First-principles data

1. vitreous SiO2, reaction Si-O + HF → Si-F + H-O of one molecule with one Si-O bond, a single typical 1.63 Å bond between the attacked Si (bound to 4 O) and the leaving O (bound to 2 Si, bond angle 128°): PBE0-D3(BJ) on r²SCAN+rVV10 geometries (remark: barely checked against measurements; a learned potential made the glass; probably about 0.2 eV too low, to judge by coupled cluster on molecules) barrier height ΔE‡ relative to the infinitely separated molecule and glass 0.99 eV, reaction barrier measured from the molecule's most stable state beside the bond 1.35 eV